DFT results

compound & symmetry & system & theory & remark & result \\
\hline
OH-terminated α-cristobalite SiO2(101) bearing 4.9 single Si–OH groups per square nanometer & - & N atom (in C7H10HfN; bonded to 2 C and Hf; accepting an H bond from O) of the adsorbed product of the step O-Hf(C5H5)(NMe2)2* → O-Hf(C5H5)(NMeCH2)* + HNMe2 (earlier: HfCp(NMe2)3 binds at O-H and loses NMe2 as HNMe2), adsorbed at an areal density of 0.61/nm² & HSE06 ΔSCF on r2SCAN+rVV10 geometries & not checked against measurements; the product may have lower forms & N 1s CLS (reference: N bonded to 2 C and 1 Hf in CpHf(NMe2)3 gas) -0.19 eV \\
bare GaN(10-10) & - & N atom (in C2H6N; bonded to 2 C, and to 2 Ga of the surface) of the adsorbed product of the step Hf(NMe2)4 → Hf(NMe2)3* + NMe2*, coverage 1.01 per nm² & r2SCAN ΔSCF on r2SCAN+rVV10 geometries & not checked against measurements; the product may have lower forms & N 1s core-electron binding energy shift (ΔCEBE) relative to N coordinated by 2 C and one Hf in the free TDMAH molecule 0.37 eV; nitrogen 1s chemical shift (initial-state part, relative to nitrogen bonded to 2 C and Hf in TDMAH vapour) 2.14 eV; screening contribution ΔE_scr to the N 1s XPS shift from N with 2 C and one Hf as nearest neighbours in Hf(NMe2)4 vapour -1.77 eV \\
beta-trisilicon tetranitride & P6_3/m & silver at an interstitial site, charge +1, atom: N with 3 Si at 1.76 to 1.77 Å and 1 Ag at 2.39 Å, 2.4 Å from the defect & HSE06 ΔSCF on r2SCAN geometries & such values missed their lab check & N 1s core-level shift relative to the same site in the perfect crystal 0.82 eV; N 1s BE shift referenced to the mean over N sites in the pristine host 0.92 eV \\
Ru(0001)-p(2×2)-O (θ = 1/4, hcp sites) & - & N atom (bonded to 2 C and Sn, and to Ru of the surface; one of 2 alike) of intact adsorbed Sn(NMe2)4, adsorbed at an areal density of 0.99/nm² & RPBE ΔSCF on r2SCAN+rVV10 geometries & not checked against measurements; at best metastable, as a reacted form is lower; a bond of the surface opens & N 1s binding energy shift with respect to N bound to 2 C and one Sn in gas-phase TDMASn after adding the work function of the adsorbate-free surface -0.89 eV \\
hydroxylated m-HfO2(-111) with terminal and bridging OH coverages of 2.3 and 2.3 nm⁻² & - & N atom (in C6H15HfN2; bonded to 2 C and Hf, and to Hf of the surface; N-C 1.46 to 1.49 Å, N-Hf 2.15 Å, N-surface Hf 2.27 Å) of the adsorbed product of the step O-Hf(NEtMe)3* → O-Hf(NEtMe)(NMeCHMe)* + HNEtMe (earlier: Hf(NEtMe)4 binds at O-H and loses NEtMe as HNEtMe), adsorbed at an areal density of 0.76/nm² & PBEsol ΔSCF on r2SCAN+rVV10 geometries & not checked against measurements; the product may have lower forms & N 1s BE shift with respect to N attached to 2 C and one Hf in gas-phase tetrakis(ethylmethylamino)hafnium -0.05 eV \\
a-InGaZnO4 with OH coverage of 6.9 nm⁻² & - & N atom (in C10H31N5Ta; bonded to 2 C and Ta; one of 3 alike) of reacted Ta(NMe2)5 (turned into C10H31N5Ta (with H from the slab, on Ga and O)), adsorbed at an areal density of 0.86/nm² & r2SCAN ΔSCF on r2SCAN+rVV10 geometries & not checked against measurements; one small patch, and a learned potential made the glass; the surface is metastable, as it has a lower form; other products may be lower & core-level N 1s binding-energy shift (relative to N bonded to 2 C and Ta in gaseous Ta(NMe2)5, the mean over its unlike such atoms) 0.09 eV; initial-state part of the N 1s shift (relative to N bonded to 2 C and Ta in gaseous Ta(NMe2)5, the mean over its unlike such atoms) 0.99 eV; final-state (screening) part of the N 1s shift (relative to N bonded to 2 C and Ta in gaseous Ta(NMe2)5, the mean over its unlike such atoms) -0.90 eV \\
sinoite (disilicon dinitride oxide) & - & oxygen vacancy defect, charge -2, atom: N with 3 Si at 1.67 to 1.77 Å, 2.8 Å from the defect & r2SCAN ΔSCF & such values missed their lab check & binding-energy shift of the N 1s photoemission peak from its position in the defect-free material -2.64 eV; initial-state N 1s binding-energy shift with respect to the pristine crystal -2.15 eV; screening contribution to the N 1s binding-energy shift with respect to the pristine crystal -0.49 eV \\